Calculated properties

2H-aluminum nitride, Hf_{Al}–V_{Al} center, charge 0, spin 1, about Cs symmetry, nucleus: Al with 4 N at 1.87 to 1.89 Å, 1.87 Å from the atom with the most spin, mean of 2 alike, the higher in isotropic coupling's size of 2 such / DFT-HSE06 (remark: the isotropic part lacks core polarization) / smallest-magnitude principal value of the ²⁷Al hyperfine tensor: -13.8 MHz / intermediate-magnitude principal component of A(²⁷Al): -15.3 MHz / largest-magnitude principal value of the ²⁷Al hyperfine tensor: -15.6 MHz